First-principles data

PbSnSTe [R3m], (11-20) surface, 8.6 Å film; DFT-HSE06; theoretical smallest direct gap: 1.425 eV
tetragonal ordered TlAl0.5In0.5Se2 [I-42m]; HSE06@PBE; theoretical smallest direct gap: 1.154 eV
InGa2As3 [Imm2], (100) surface, 6.1 Å film; HSEsol; theoretical smallest direct gap: 1.297 eV
zinc-blende gallium mononitride(110) surface [F-43m], 6.4 Å slab; HSE06@PBE; theoretical smallest direct gap: 2.908 eV [measured: bulk GaN (cubic, F-43m): band gap 3.3 eV]
rhombohedral InGaO3 [R-3]; HSE06@PBE; theoretical smallest direct gap: 3.537 eV [measured: InGaO3 (β-Ga2O3 type, C2/m): band gap 3.3 eV (approximate)]
elemental silicon; PW91; theoretical smallest direct gap: 2.585 eV [measured: smallest direct gap 3.3 eV (diamond, 300 K)]
rhombohedral ordered Ga0.5Al0.5N(11-20) surface [R3m], 7.9 Å slab; DFT-PBE; theoretical smallest direct gap: 1.794 eV
monoclinic MgSnO2(010) surface [P21/m], 7.1 Å slab; HSE06@PBE; theoretical smallest direct gap: 2.740 eV